[r2SCAN+D3(BJ)] BiAs3S6 (Pmc21): average distance from Bi to its 3 nearest neighbors = 2.692 Å
[r²SCAN] monoclinic YBiS3 (P21/m, no. 11): average distance from Bi to its 3 nearest neighbors = 2.633 Å